Simulation summary

Calculations on Bi in place of Hf at the 180° domain wall on (010) in polar orthorhombic (Pca21) Hf0.5Zr0.5O2 (with the tetragonal pattern reversed and the polar layers in register, which is locally Pbca, cations ordered in planes that alternate along c, charge -1, defect at (0, 0, 0) of the non-polar parent's cell, one defect per 53 Å² of wall) with HSE06 on r²SCAN+rVV10 geometries (remark: not checked against measurements; uncorrected for its images' field, which can attract the wall) yield a defect–domain-wall binding energy (positive = attractive) of 0.076 eV and an abs(ΔE) between the two domains of 0.000 eV.

Calculations on the removal of one surface atom as SiF(g) on H-terminated Si(110) (one H per top Si atom) with 9.6 H per nm² replaced by F (lateral cell area of 1.25 nm²) with rev-vdW-DF2//r²SCAN+rVV10 (remark: not checked against measurements; an upper bound) yield an E_removal (easiest site found, any ligands from the surface) of 4.91 eV.

Calculations on the gas-phase dissociative electron attachment e⁻ + WO2Et2 → W(O)Et2 + O⁻ with B2GP-PLYP-D3(BJ)//ωB97X-D3(BJ) (remark: not checked against measurements; a ground state's spin is unsure) yield a thermochemical onset at 0 K of 6.45 eV.

Calculations on the gas-phase dissociative electron attachment e⁻ + SnH2Et → SnHEt + H⁻ with ωB97M-V//ωB97X-D3(BJ) (remark: not checked against measurements) yield a thermochemical onset at 0 K of 1.26 eV.

Calculations on cubic VC (space group Fm-3m) with DFT-r2SCAN (remark: run without spin, though r2SCAN would give the crystal moments) yield a mean net Bader charge per V atom of 1.58 e and a mean net Bader charge per C atom of -1.58 e.

With r²SCAN+rVV10, we obtain for N2H4/Ge(100)-p(2×2), clean surface with buckled dimers (not dissociated, surface concentration 0.78E14 cm-2) a surface distortion energy of 0.09 eV, an E_def(adsorbate) of 0.14 eV, an interaction energy between the distorted adsorbate and distorted surface of -1.68 eV, a nonlocal vdW term of the adsorption energy of -0.20 eV, a change in zero-point vibrational energy on adsorption of 0.08 eV and a highest-frequency harmonic mode of the adsorbate of 3497 cm-1.

Calculations on the reaction Ga* + 3 F* + 2 Si(CH3)3(OCH3)(g) → Ga vacancy + GaF(OCH3)2(g) + 2 SiF(CH3)3(g) at a top Ga atom (originally bonded to 3 F and 2 O) on fluorinated β-Ga2O3(010) with 11.6×10¹⁴ F/cm² (lateral cell area of 1.37 nm²) with ωB97M-V//r²SCAN+rVV10 (remark: r2SCAN+rVV10 missed its lab check on which materials etch; the surface is metastable, as it has a lower form) yield a ΔE_rxn per atom removed (overall reaction) of 4.34 eV.

Calculations on the initial uptake of tricarbonyl(trimethylenemethane)ruthenium after the inhibitor 3-hexyne (100 Pa; a layer with a one-molecule gap in each cell wherever it stays) on bare TiN(100) versus amorphous SiO2 with 4.1 OH per nm² (precursor at 10 Pa) with transition-state theory on rev-vdW-DF2//r²SCAN+rVV10 (no better than guessing on published processes) (remark: this method missed its lab check on sticking probabilities; first steps on ideal surfaces, not a film's selectivity; one patch of a glass that a learned potential made; the limits are for a further step that takes 1 s or no time; the reference surface relaxed to a lower form; the slab has a lower form; this approach missed its lab check on selectivity) yield a lower limit of log10 of the uptake rate on TiN(100) over that on SiO2 at 150 °C of 2.6, a lower limit of log10 of the uptake rate on TiN(100) over that on SiO2 at 250 °C of -0.4, an upper bound of the log10 uptake-rate ratio of TiN(100) to SiO2 at 150 °C of 7.3 and an upper bound of the log10 uptake-rate ratio of TiN(100) to SiO2 at 250 °C of 7.9.

With HSE06 on r²SCAN geometries, we obtain for an In atom (bonded to 5 O; 3.55 Å from the defect) at interstitial H (charge -1; as H on metal; nearest metals Zn at 1.7 Å, In at 2.0 Å, Ga at 2.9 Å, Zn at 2.9 Å and Zn at 3.2 Å) in amorphous InGaZnO_x (In/Ga/Zn molar ratio 3/1/2) (remark: such values missed their lab check, which had only other elements; a learned potential made the glass; usually not the lowest form at this charge) a nuclear quadrupole interaction constant C_Q(¹¹⁵In) of -244 MHz.

With B3LYP-D4/C-PCM, we obtain for the third intermediate in the aqueous cleavage of the Si-N bond of Si(NHSiH3)(NH2)2-NHSiH3 (a cluster model of silicon nitride) by HF with H3O⁺ (3 further explicit waters, etchant at 1 mol/L, its parts already together, associative path; at this point: adduct) a distance between the central Si and the leaving N of 1.800 Å.

With scalar-relativistic LDA, we obtain for an isolated pair of neutral Al and Rb atoms (lowest electronic state found, spin-unrestricted) (remark: unlike r2SCAN's) a 2M_S at R = 0.25 Å of 0.00, a 2M_S at R = 0.4 Å of 0.00, a 2M_S at R = 0.6 Å of 2, a 2M_S at R = 0.7 Å of 2 and a 2M_S at R = 0.8 Å of 2.

Calculations on the etch step (*NH)SiF3 + H2O(g) → *NH2 + SiF3(OH)(g) (H2O breaking the last Si-N back bond) on OH-terminated SiO2(101) (α-cristobalite, single silanols, 4.9 OH nm⁻²) (periodic slab with a lateral area of 1.63 nm²) with r²SCAN+rVV10 (remark: not checked against measurements) yield a reactant adsorption energy (negative if bound) of -0.78 eV, an overall reaction energy (isolated reactants to isolated products) of -0.11 eV, an energy of reaction for the most favourable site examined, with reactants and products at infinite separation of -0.31 eV and a reaction energy from separated reactants to adsorbed products of -1.14 eV.

Calculations on a H_i-P_Si pair in β-Si3N4 (space group P63/m) (spin-1/2 center with charge +1 and roughly C1 symmetry) with r²SCAN on HSE06 geometries (remark: this charge is never the stable one) yield a combined contribution of all hydrogen atoms to the net spin magnetisation of 0.80 electrons, a combined contribution of all nitrogen atoms to the net spin magnetisation of 0.20 electrons, a combined contribution of all phosphorus atoms to the net spin magnetisation of 0.00 electrons and a combined contribution of all silicon atoms to the net spin magnetisation of 0.00 electrons.

With DFT-PBEsol, we obtain for Cl at the Σ13 symmetric tilt grain boundary of bcc Mo with boundary plane (431) and tilt axis [-111] (Γ = 1/1.01 atoms/nm²) (remark: only its sign in r2SCAN was checked against measurements) a Rice-Wang change in cleavage work per impurity atom (negative when embrittling), impurity at its minimum-energy site on either cleaved surface of -4.49 eV.

With RPBE, we obtain for the Σ13 (31-40)[0001] symmetric tilt grain boundary in hcp Re (remark: the same calculation in r2SCAN missed its lab check) an EGB of 1.520 J/m^2.

Calculations on an isolated pair of neutral Sn and Re atoms (lowest electronic state found, relative to the separate atoms) with scalar-relativistic r²SCAN (remark: not checked against measurements) yield an interaction energy at a separation of 0.4 Å of 8239.1 eV, an interaction energy at a separation of 0.45 Å of 5694.7 eV, an interaction energy at a separation of 0.5 Å of 4061.7 eV, an interaction energy at a separation of 0.6 Å of 2218.7 eV, an interaction energy at a separation of 0.7 Å of 1270.2 eV and an interaction energy at a separation of 0.8 Å of 746.0 eV.

With DFT-r2SCAN, we obtain for an O atom (bonded to 1 In and 3 Zn at 1.99 to 2.20 Å) in amorphous InGaZnO4 of low density (5.53 g/cm³) (defect-free, quenched sample 4) (remark: such values missed their lab check; a learned potential made the glass) a ¹⁷O quadrupolar coupling constant C_Q of -1.73 MHz and an EFG asymmetry parameter η of 0.61.

Calculations on the gas-phase dissociative ionization e⁻ + AlMe2(NHMe) → AlMe2⁺ + NHMe + 2 e⁻ with B2GP-PLYP-D3(BJ)//ωB97X-D3(BJ) (remark: not checked against measurements) yield a thermochemical onset at 0 K of 10.43 eV.

Calculations on gaseous NFBr2⁺ (doublet, cation of: dibromofluoroamine) with ωB97X-D3(BJ) yield a ZPVE of 0.195 eV.

With ωB97M-V//ωB97X-D3(BJ), we obtain for the gas-phase dissociative electron attachment e⁻ + SnMe3(SiH3) → SnMe2(SiH3)⁻ + CH3 (remark: not checked against measurements) a thermochemical onset at 0 K of 1.00 eV.

Calculations on Ir on C's site in 4H-SiC (space group P63mc) (on the 2a site with 4 Si neighbours at a mean 1.89 Å) with DFT-HSE06 (remark: a charge may not be stable) yield a zero-phonon energy for hole capture at a centre of charge 0 of 2.53 eV, a lattice reorganization energy λ (h⁺ capture, initial q = 0) of 0.89 eV, a mean phonon energy ħω for hole capture at q = 0 of 49 meV, a classical activation barrier to radiationless hole capture at a centre of charge 0 of 0.76 eV, a luminescence peak if a centre of charge 0 captures a hole radiatively of 1.64 eV and a FWHM at 300 K of the luminescence from hole capture by a centre of charge 0 of 0.57 eV.

Calculations on the reaction Cl* + H* → HCl(g) (recombinative desorption) at neighbouring atoms of two dimers in one row (Si-Cl and Si-H) on otherwise clean Si(001)-2×1, with one P atom in the nearest like top site that isn't bonded to the site (2.36 nm² cell) with r²SCAN+rVV10 (remark: this method missed its lab check on barriers; a lower path may exist; no saddle was found) yield a reaction barrier of 2.86 eV.

Calculations on the dissociation of adsorbed MoNCl into adsorbed MoCl and N on Mo/N-terminated β-Mo2N(001) with harmonic transition-state theory on rev-vdW-DF2 (remark: this method missed its lab check on barriers; the surface itself rearranges) yield a log₁₀ of the forward rate constant kf (s⁻¹) at 200 °C of 3.2, a log₁₀ of the forward rate constant kf (s⁻¹) at 300 °C of 4.9, a log₁₀ of the forward rate constant kf (s⁻¹) at 400 °C of 6.1 and a log10 of the reverse rate constant in s⁻¹ at 300 °C, per site at unit coverages of 7.6.

With HSE06 ΔSCF on r²SCAN+rVV10 geometries, we obtain for a C atom (bonded to H and 2 C; one of 2 alike) of gaseous bis(acetylacetonato)nickel (Ni(acac)2) (gas phase, single molecule) (remark: its lab check passed, but lacked some of these elements) a C 1s binding energy (referenced to the vacuum level, calibrated to one measured line) of 289.49 eV and a C 1s binding energy shift relative to C bonded to 4 H in gas-phase CH4 of -1.35 eV.

With PBEsol on rescaled r²SCAN geometries, we obtain for a freestanding (100) thin film (t = 1.21 nm) of tetragonal NbAs (space group I41md) (d = 7 ML, current parallel to [001], T = 300 K) (remark: not checked against measurements; functionals differ widely on its moments) a width-normalized ballistic conductance of 2.21 G₀/nm, a G_ballistic/A of 0.142 ×10¹⁵ S/m², an area-normalized ballistic conductance relative to bulk of 6.41 and a (σ/τ)/(σ/τ)_bulk at equal constant τ of 3.83.

Calculations on gaseous FeCp(CO)2 (name: dicarbonyl(cyclopentadienyl)iron) with binary-encounter-Bethe (BEB) theory on Hartree-Fock orbitals with an ωB97M-V threshold (remark: not checked against measurements; Hartree-Fock's electronic state may differ from DFT's) yield a total electron-impact ionization cross section at 8 eV of 0.0576 Å², a total electron-impact ionization cross section at 10 eV of 0.377 Å², a total electron-impact ionization cross section at 12 eV of 1.08 Å², a total electron-impact ionization cross section at 15 eV of 2.13 Å², a total electron-impact ionization cross section at 20 eV of 4.98 Å² and a total electron-impact ionization cross section at 30 eV of 10.4 Å².

With PBE0-D3(BJ), we obtain for the gas-phase reaction SiBr(NMe2)3 → Si(NMe2)3 + Br a R(Si-Br_LG) in the reactant, LG = leaving group of 2.273 Å, a summed Wiberg-Mayer bond order to the departing ligand of 0.77, a compliance-based force constant of the bond that breaks of 163 N/m, an atoms-in-molecules (AIM) charge on the leaving ligand in the reactant of -0.75 e and a non-ZPE-corrected dissociation energy to fragments in their unrelaxed geometries of 440 kJ/mol.

With optB88-vdW//rev-vdW-DF2, we obtain for V2H (space group C2/m) (remark: not checked against measurements) a heat of formation of -0.1 eV/atom.

Calculations on the reaction Si(OH)(CH3)3 + HF → CH4 + SiF(OH)(CH3)2 in aqueous solution (1 molar in pure water, molecules treated as undissociated, explicit solvent omitted) with r²SCAN-D4/SMD//B3LYP-D4 (remark: checked against only a few measurements; the continuum hydrates HF too weakly) yield a reaction free energy at 25 °C of -154.1 kJ/mol.

Calculations on [HfF7]3− in water (capped trigonal prismatic, singlet) with ωB97M-V/SMD//B3LYP-D4 with 12 explicit outer waters yield a sum of IAO charges on the outer-shell water molecules of -0.68 e.

Calculations on the gas-phase abstraction Si(CH3)3(N(CH3)2) + H → Si(CH3)3(N(CH2)(CH3)) + H2 with PBE0-D3(BJ)//ωB97X-D3(BJ) yield a heat of reaction ΔH at 298 K of -50.6 kJ/mol.

Calculations on La on Ge's site in cristobalite-like GeSe2 (space group I-42d) with r²SCAN+rVV10 with HSE06 band edges + a polaron self-interaction correction (remark: less sure for a partly filled d or f shell; a charge may not be stable; this method missed its lab check) yield a (0/−1) defect level above the top of the valence band of 0.88 eV and a (0/−1) defect level below the bottom of the conduction band of 1.49 eV.